Simulation summary

substrate-free Hf<sub>0.5</sub>Zr<sub>0.5</sub>O<sub>2</sub> film with a thickness of 10 cation layers, cut parallel to the (111) plane of the polar Pca21 crystal, P<sub>s</sub> along c, interleaved Hf and Zr atomic layers, nothing adsorbed; r²SCAN on r²SCAN+rVV10 geometries (remark: not checked against measurements; includes the effect of the field from its faces' net charge); slab energy in excess of the bulk crystal divided by the total area of both surfaces 1.557 J m⁻²; total energy relative to the bulk m-phase (P21/c) 275.2 meV per cation
a free-standing (101) film of 6 cation layers cut from polar orthorhombic (Pmn21) HfO2, indexed on a 3.4 × 5.1 × 3.8 Å cell, with 1 H2O taken up on each face per 26 Å² cell, faces named by its polarization as cut; r²SCAN+rVV10 (remark: not checked against measurements; the film left that phase as it relaxed, and what it became depends on the search); slab energy in excess of the bulk crystal and free H<sub>2</sub>O at 0 K, divided by the total area of both surfaces 0.475 J m⁻²; E<sub>rel</sub> w.r.t. monoclinic P21/c bulk and H<sub>2</sub>O(g) at 0 K 239.0 meV per cation